Simulation summary

According to DFT (r2SCAN), Y-site Ta (Ta_Y) in hexagonal Y₂PTe (space group P6₃/mmc) (1/16 substitution) has a density of electronic states g(E) within roughly 0.4 eV on either side of the Fermi level of 0.356 states/eV per atom.
According to MS0, O-site Cl (Cl_O) in tetragonal BaCu₂O₄ (space group I4₁/a) (1/16 substitution) (remark: doubtful) has a calculated widest gap in the density of states around EF of 0.355 eV.
At the DFT (r2SCAN) level, P substituting for Se (site 2 of 2) in TaW4S8Se2 (space group P1) (1 in 4) (remark: doubtful: the average over energy may be far from the value at the Fermi level itself, and can even change the other way) shows a density of electronic states g(E) within roughly 0.4 eV on either side of the Fermi level of 0.280 states/eV per atom.
According to DFT (LDA), a neutral native S interstitial (Sᵢ) in trigonal In₂Ga₂SSe₃ (space group P3m1) (48-site supercell, all Δμ = 0 relative to the elemental phases) (remark: doubtful: it includes the strain energy of another functional's geometry) has an E_form of 0.92 eV.
At the DFT (r2SCAN) level, Ir-site Li (Li_Ir) in B2 IrAl (space group Pm3̄m) (1/16 substitution) shows an energy of substitution of 0.79 eV.
At the r²SCAN+D4 level, Se-site P (P_Se) (site 1 of 3) in trigonal Cd₇ZnS₅Se₃ (space group P3m1) (1/9 substitution) shows an energy of substitution of 2.17 eV.
According to MACE-MPA-0 (machine-learned potential), Si-site Be (Be_Si) in zinc-blende SiGe (1/16 substitution) has an energy of substitution of 0.64 eV.
According to rVV10, a free-standing 2D crystal of rhombohedral SiC (silicon carbide) (space group R3m) (3-layer-thick film) has a direction-averaged hole mass mh (harmonic mean) of 0.940 m0.
At the hybrid DFT (HSE06) level, a neutral Zn vacancy (next to 4 Ir and 6 Zn) in CaIr4Zn8 (space group I4/mmm) (26-atom cell, from the pure elements) (remark: doubtful: it includes the strain energy of another functional's geometry) shows an E_form of 2.06 eV.
At the hybrid DFT (HSE06) level, a neutral Se vacancy in AgCu2SnSe4 (space group I-42m) (32-atom cell, from the pure elements) (remark: doubtful: it includes the strain energy of another functional's geometry) shows an E_form of 1.30 eV.
According to DFT (PBEsol), the (110) surface of orthorhombic Hf₃ZrCo₂ (space group Pmc2₁) (d_slab = 11.4 Å) has an E_surf of 2.22 J/m2.
According to WC, the (100) surface of ZrTi2GeO8 (space group Cmm2) (9.7 Å film) (remark: doubtful: it includes the strain energy of another functional's geometry) has an E_surf of 0.89 J/m2.
According to r²SCAN+SOC, WSi5C6 (space group Pmm2) has a density of electronic states g(E) within roughly 0.4 eV on either side of the Fermi level of 0.179 states/eV per atom.
At the BEEF-vdW level, a neutral Y-on-Zn antisite (Y_Zn) (site 4 of 4) in trigonal YSc₃Zn₈ (space group P3m1) (36-site supercell, all Δμ = 0 relative to the elemental phases) (remark: doubtful: it includes the strain energy of another functional's geometry) shows an E_form of 1.67 eV.
At the DFT (r2SCAN) level, cubic Ca₃FeO₄ (space group Pm3̄m) (remark: doubtful: the run may have ended in a false, metastable or unconverged electronic or spin state) shows a density of electronic states g(E) within roughly 0.4 eV on either side of the Fermi level of 0.397 states/eV per atom and a spin polarisation near the Fermi level of -100 %.
According to hybrid DFT (HSE06), rhombohedral MgHg₃Te₄ (space group R3m) (remark: doubtful: it includes the strain energy of another functional's geometry) has an enthalpy of formation of -0.47 eV atom⁻¹.